LAK gives Sc2Se3 [Immm] (-0.5% uniaxial strain along [010]) an average volume per atom of 25.3 Å3/atom. PET-MAD-S 1.6+D3(BJ) (machine-learned potential) predicts that AuGeAs [#160] has an average volume per atom of 24.0 Å3/atom.